Simulation summary

We ran r²SCAN on a Sr dopant on a Hf site complexed with a F dopant on an O site in monoclinic HfO2 and found that its metastable transition level ε(0/-1) measured from the VBM is 0.27 eV.